Computed values

Hg2Pt3SnS6 [P-3m1]; r2SCAN; energy of formation: -0.48 eV/atom
PdTiP [P-62m, #189]; r2SCAN; energy of formation: -0.97 eV/atom